Computed values

monoclinic HfO2 in P21/c, S on O's site next to Sn on Hf's site, in its lowest form at each charge by r2SCAN meta-GGA (remark: not checked against measurements) -> minimum eigenvalue of the elastic dipole tensor P(q = +2), electron chemical potential at the VBM (positive for a defect that expands the host) 3.5 eV, intermediate principal component of the defect elastic dipole in charge state +2, Fermi energy at the valence-band maximum, positive for a defect that expands the host 11.6 eV, P$_{max}$(q = +2, E$_{F}$ = E$_{VBM}$), largest eigenvalue of the elastic dipole tensor (positive = expansion) 17.8 eV
alpha-Al2O3 in R-3c, Re on Al's site, in its lowest form at each charge by r2SCAN meta-GGA (remark: the supercell may bias an open shell's anisotropy; not checked against measurements) -> minimum eigenvalue of the elastic dipole tensor P(q = -1), electron chemical potential at the VBM (positive for a defect that expands the host) 9.1 eV, intermediate principal component of the defect elastic dipole in charge state -1, Fermi energy at the valence-band maximum, positive for a defect that expands the host 19.8 eV, P$_{max}$(q = -1, E$_{F}$ = E$_{VBM}$), largest eigenvalue of the elastic dipole tensor (positive = expansion) 20.7 eV
3C-CSi, P$_{\mathrm{Si}}$-V$_{\mathrm{Si}}$ pair, most stable geometry for each charge state by DD-r²SCAN (remark: not checked against measurements) -> minimum eigenvalue of the elastic dipole tensor P(q = -1), electron chemical potential at the VBM (positive for a defect that expands the host) -3.3 eV, intermediate principal component of the defect elastic dipole in charge state -1, Fermi energy at the valence-band maximum, positive for a defect that expands the host -2.7 eV, P$_{max}$(q = -1, E$_{F}$ = E$_{VBM}$), largest eigenvalue of the elastic dipole tensor (positive = expansion) 5.8 eV
GaN, As$_{\mathrm{N}}$-Cd$_{\mathrm{Ga}}$ pair, most stable geometry for each charge state by DD-r²SCAN (remark: the pair may not be bound; not checked against measurements) -> minimum eigenvalue of the elastic dipole tensor P(q = -1), electron chemical potential at the VBM (positive for a defect that expands the host) 31.0 eV, intermediate principal component of the defect elastic dipole in charge state -1, Fermi energy at the valence-band maximum, positive for a defect that expands the host 33.1 eV, P$_{max}$(q = -1, E$_{F}$ = E$_{VBM}$), largest eigenvalue of the elastic dipole tensor (positive = expansion) 33.1 eV